Computed values

[PBE0-D3(BJ)//ωB97X-D3(BJ)] gaseous MoMe(CO)⁻, quintet, anion of: carbonyl(methyl)molybdenum (remark: the singlet is spin-contaminated, so the true gap may differ much; a ground state's spin is unsure): singlet energy relative to the quintet (without ZPE) = 0.35 eV
[PBE0-D3(BJ)//ωB97X-D3(BJ)] gaseous Co(acac)2⁺, quintet, cation of: bis(acetylacetonato)cobalt: singlet energy relative to the quintet (without ZPE) = 0.74 eV
[PBE0-D3(BJ)//ωB97X-D3(BJ)] gaseous Mo(CO)(N2), name: carbonyl(dinitrogen)molybdenum (remark: the singlet is spin-contaminated, so the true gap may differ much; a ground state's spin is unsure): singlet energy relative to the quintet (without ZPE) = 0.44 eV
[B2GP-PLYP-D3(BJ)//ωB97X-D3(BJ)] gaseous RuF3(OH), name: trifluoro(hydroxo)ruthenium (remark: a ground state's spin is unsure): singlet energy relative to the quintet (without ZPE) = 0.31 eV, electronic energy of the S = 1 state relative to the S = 2 state = 0.37 eV
[PBE0-D3(BJ)//ωB97X-D3(BJ)] gaseous Ru(Me-amd)⁻, quintet, anion of: (N,N'-dimethylacetamidinato)ruthenium (remark: the singlet is spin-contaminated, so the true gap may differ much): singlet energy relative to the quintet (without ZPE) = 0.37 eV
[B2GP-PLYP-D3(BJ)//ωB97X-D3(BJ)] gaseous FeF(CO)4⁺, quintet, cation of: tetracarbonylfluoroiron (remark: a ground state's spin is unsure): singlet energy relative to the quintet (without ZPE) = 0.19 eV, electronic energy of the S = 1 state relative to the S = 2 state = 0.49 eV
[ωB97M-V//ωB97X-D3(BJ)] gaseous NiO(OH)⁺, quintet, cation of: hydroxooxonickel (remark: the singlet is spin-contaminated, so the true gap may differ much; a ground state's spin is unsure): singlet energy relative to the quintet (without ZPE) = 0.03 eV
[ωB97M-V//ωB97X-D3(BJ)] gaseous MoCl2(PMe3)2, name: dichlorobis(trimethylphosphine)molybdenum (remark: the singlet is spin-contaminated, so the true gap may differ much; a ground state's spin is unsure): singlet energy relative to the quintet (without ZPE) = 0.37 eV
[r²SCAN-D4//ωB97X-D3(BJ)] gaseous Mo(allyl)(CO)⁺, quintet, cation of: (allyl)(carbonyl)molybdenum (remark: the singlet is spin-contaminated, so the true gap may differ much; a ground state's spin is unsure): singlet energy relative to the quintet (without ZPE) = 0.19 eV
[r²SCAN-D4//ωB97X-D3(BJ)] gaseous Cr(PF3)3, name: tris(trifluorophosphine)chromium (remark: a ground state's spin is unsure): singlet energy relative to the quintet (without ZPE) = -0.01 eV
[r²SCAN-D4//ωB97X-D3(BJ)] gaseous WClBr, name: bromochlorotungsten (remark: the singlet is spin-contaminated, so the true gap may differ much; a ground state's spin is unsure): singlet energy relative to the quintet (without ZPE) = 0.54 eV
[B2GP-PLYP-D3(BJ)//ωB97X-D3(BJ)] gaseous MoMeF2⁻, quintet, anion of: difluoro(methyl)molybdenum (remark: the singlet is spin-contaminated, so the true gap may differ much): singlet energy relative to the quintet (without ZPE) = 0.59 eV
[B2GP-PLYP-D3(BJ)//ωB97X-D3(BJ)] gaseous RuH2Cl⁺, quintet, rearranged, cation of: chlorodihydridoruthenium (remark: the singlet is spin-contaminated, so the true gap may differ much; a ground state's spin is unsure): singlet energy relative to the quintet (without ZPE) = 0.63 eV
[PBE0-D3(BJ)//ωB97X-D3(BJ)] gaseous RuF3Cl, name: chlorotrifluororuthenium (remark: a ground state's spin is unsure): singlet energy relative to the quintet (without ZPE) = 0.43 eV, electronic energy of the S = 1 state relative to the S = 2 state = 0.36 eV
[ωB97M-V//ωB97X-D3(BJ)] gaseous MoSF⁻, quintet, anion of: fluorosulfidomolybdenum (remark: the singlet is spin-contaminated, so the true gap may differ much; a ground state's spin is unsure): singlet energy relative to the quintet (without ZPE) = 0.44 eV
[PBE0-D3(BJ)//ωB97X-D3(BJ)] gaseous Mo(OH)2, name: dihydroxomolybdenum (remark: the singlet is spin-contaminated, so the true gap may differ much): singlet energy relative to the quintet (without ZPE) = 0.94 eV
[B2GP-PLYP-D3(BJ)//ωB97X-D3(BJ)] gaseous Mo(O)H⁻, quintet, anion of: hydridooxomolybdenum (remark: the singlet is spin-contaminated, so the true gap may differ much; a ground state's spin is unsure): singlet energy relative to the quintet (without ZPE) = 0.32 eV
[PBE0-D3(BJ)//ωB97X-D3(BJ)] gaseous WH3⁺, quintet, rearranged, cation of: tungsten trihydride (remark: the singlet is spin-contaminated, so the true gap may differ much; a ground state's spin is unsure): singlet energy relative to the quintet (without ZPE) = 0.60 eV
[PBE0-D3(BJ)//ωB97X-D3(BJ)] gaseous MoF3⁻, quintet, anion of: molybdenum trifluoride (remark: the singlet is spin-contaminated, so the true gap may differ much; a ground state's spin is unsure): singlet energy relative to the quintet (without ZPE) = 0.61 eV
[ωB97M-V//ωB97X-D3(BJ)] gaseous WCp⁺, quintet, cation of: (cyclopentadienyl)tungsten (remark: the singlet is spin-contaminated, so the true gap may differ much; a ground state's spin is unsure; the ion may have a lower form): singlet energy relative to the quintet (without ZPE) = 0.17 eV
[PBE0-D3(BJ)//ωB97X-D3(BJ)] gaseous MoCl3(PMe3)⁻, quintet, anion of: trichloro(trimethylphosphine)molybdenum: singlet energy relative to the quintet (without ZPE) = 0.61 eV, electronic energy of the S = 1 state relative to the S = 2 state = 0.66 eV
[r²SCAN-D4//ωB97X-D3(BJ)] gaseous RuHF, name: fluorohydridoruthenium (remark: the singlet is spin-contaminated, so the true gap may differ much; a ground state's spin is unsure): singlet energy relative to the quintet (without ZPE) = 0.55 eV
[ωB97M-V//ωB97X-D3(BJ)] gaseous FeCp(CO)⁺, quintet, cation of: carbonyl(cyclopentadienyl)iron (remark: the singlet is spin-contaminated, so the true gap may differ much; a ground state's spin is unsure): singlet energy relative to the quintet (without ZPE) = 0.59 eV
[PBE0-D3(BJ)//ωB97X-D3(BJ)] gaseous OsCl4, name: osmium tetrachloride (remark: a ground state's spin is unsure): singlet energy relative to the quintet (without ZPE) = 0.11 eV, electronic energy of the S = 1 state relative to the S = 2 state = 0.29 eV
[ωB97M-V//ωB97X-D3(BJ)] gaseous W(NO)⁺, quintet, cation of: nitrosyltungsten (remark: the singlet is spin-contaminated, so the true gap may differ much; a ground state's spin is unsure): singlet energy relative to the quintet (without ZPE) = 0.35 eV
[r²SCAN-D4//ωB97X-D3(BJ)] gaseous TaI, name: tantalum monoiodide (remark: the singlet is spin-contaminated, so the true gap may differ much; a ground state's spin is unsure): singlet energy relative to the quintet (without ZPE) = 0.35 eV
[r²SCAN-D4//ωB97X-D3(BJ)] gaseous RhCl2⁺, quintet, cation of: rhodium dichloride (remark: the singlet is spin-contaminated, so the true gap may differ much; a ground state's spin is unsure): singlet energy relative to the quintet (without ZPE) = 0.48 eV
[PBE0-D3(BJ)//ωB97X-D3(BJ)] gaseous RuMe⁺, quintet, cation of: methylruthenium (remark: the singlet is spin-contaminated, so the true gap may differ much; a ground state's spin is unsure): singlet energy relative to the quintet (without ZPE) = 0.75 eV